DFT results

diamond cubic Si (space group Fd-3m), Au on Si's site next to Sb on Si's site, charge -1, spin 1/2, about Cs symmetry, nucleus: Si with 4 Si at 2.32 to 2.36 Å, 3.84 Å from the atom with the most spin, mean of 2 alike by r²SCAN on HSE06 geometries (remark: the isotropic part lacks core polarization) => isotropic hyperfine interaction with the ²⁹Si nucleus -21.7 MHz, ²⁹Si anisotropic HFCC A_aniso (A∥ = A_iso + 2A_aniso) -2.63 MHz
4H-silicon carbide, Be–As complex (Be_Si–As_Si), 4H polytype, charge 0, spin 1/2, on the hexagonal site of Si and the quasi-cubic site of Si, about C1 symmetry, nucleus: Si with 4 C at 1.86 to 1.90 Å, 1.86 Å from the atom with the most spin, the 2nd highest in isotropic coupling's size of 3 such by r²SCAN on HSE06 geometries (remark: the isotropic part lacks core polarization) => isotropic hyperfine interaction with the ²⁹Si nucleus 25.0 MHz, ²⁹Si anisotropic HFCC A_aniso (A∥ = A_iso + 2A_aniso) 0.74 MHz
beta-silicon nitride (space group P63/m), O–Hf complex (O_N–Hf_Si), charge 0, spin 1/2, on the N site with 3 Si at a mean 1.73 Å, about Cs symmetry, nucleus: Si with 4 N at 1.68 to 1.76 Å, 2.95 Å from the atom with the most spin, mean of 2 alike by PBEsol on HSE06 geometries (remark: this charge is never the stable one; the isotropic part lacks core polarization) => isotropic hyperfine interaction with the ²⁹Si nucleus -9.50 MHz, ²⁹Si anisotropic HFCC A_aniso (A∥ = A_iso + 2A_aniso) -4.09 MHz